Computed values

gas-phase dissociation BH(tBu)2⁺ → B(tBu)2⁺ + H; ωB97M-V//ωB97X-D3(BJ) (remark: not checked against measurements); dissociation energy at 0 K 1.01 eV
bare TiN(100), surface Ti atom (bonded to 5 N, and to N of the adsorbate; level with the adsorbate-free surface's top heavy atom) beside intact adsorbed Sn(NMe2)4, coverage 0.86 per nm²; RPBE ΔSCF on r²SCAN+rVV10 geometries (remark: its lab check passed, but had no case like this; at best metastable, as a reacted form is lower); Ti 2p3/2 BE shift from the substrate signal 0.16 eV
gaseous TiF(NMe2), name: (dimethylamido)fluorotitanium; binary-encounter-Bethe (BEB) theory on G0W0 levels//ωB97X-D3(BJ) (remark: not checked against measurements); total electron-impact ionization cross section Q_ion(8 eV) 0.162 Å²; total electron-impact ionization cross section Q_ion(10 eV) 0.694 Å²; total electron-impact ionization cross section Q_ion(12 eV) 1.35 Å²; total electron-impact ionization cross section Q_ion(15 eV) 2.58 Å²; total electron-impact ionization cross section Q_ion(20 eV) 5.41 Å²; total electron-impact ionization cross section Q_ion(30 eV) 9.49 Å²
OH⁻ attack on an In(NH2)2(NH3)-NHIn(NH2)2(NH3) cluster representing InN with In–N bond rupture in aqueous medium, 3 extra explicit H2O, [etchant] = 1 M, hydrolysis pathway; ωB97M-V/SMD//B3LYP-D4 (remark: this method missed its lab check; the metal has fewer neighbors than in many solids, so may react far more easily than its film; the metal may hold too few waters; ωB97M-V's barriers on metals are below measured ones; forms with a further bridge, which can be much lower, were left out); ΔG‡ at 25 °C (maximum rise in G from the reactants or any prior minimum) 44.4 kJ/mol; log10 of the pseudo-first-order Eyring rate constant per bond in s⁻¹ at 25 °C and 1 mol/L etchant 5.0
amorphous In-Ga-Zn oxide (In:Ga:Zn = 1:3:2), Zn atom (bonded to 5 O; 2.56 Å from the defect) at interstitial H (charge -1; as a hydroxyl; nearest metals Ga at 2.5 Å, Zn at 2.5 Å, Zn at 2.6 Å, Ga at 2.7 Å and In at 2.9 Å); HSE06 on r²SCAN geometries (remark: such values missed their lab check; a learned potential made the glass; metals trap two of the electrons, and in HSE06 such forms are almost never as stable as charge +1; includes a lasting rearrangement of the glass); ⁶⁷Zn C_Q -16.8 MHz
substitutional silicon at the Hf site in the 180° polarization domain wall lying on (010) in Pca2_1 Hf0.5Zr0.5O2, tetragonal pattern retained, polar layers in registry, alternating cation planes along c, -1% biaxial strain perpendicular to the polar axis, charge state 0, defect at fractional (0, 0, 0) of the non-polar parent, 53 Å² of wall area per defect; LDA on r²SCAN+rVV10 geometries (remark: not checked against measurements); abs(ΔE) between the two domains 0.001 eV
amorphous In2O3 capped with amorphous HfO2, In atom (bonded to 5 O at 2.03 to 2.50 Å; 2.4 Å from the defect's centre; 3.1 Å into the amorphous In2O3 from the interface) at an O vacancy (charge 0; 1.3 Å into the amorphous In2O3 from the interface) in a stack; HSE06 ΔSCF (remark: atoms' shifts narrowly missed their lab check; one small model of the interface); In 3d CLS vs. mean BE inside defect-free a-In2O3 -0.14 eV
oxygen vacancy near the a-La2O3/a-HfO2 interface, at a depth of 3.2 Å in amorphous HfO2 from interface 2, 3-fold coordinated by Hf; HSE06 (remark: one site in one model); spin-only total magnetic moment of the supercell, charge state 0 0.00 μ_B; closest Hf–Hf distance across the vacancy at charge 0 3.33 Å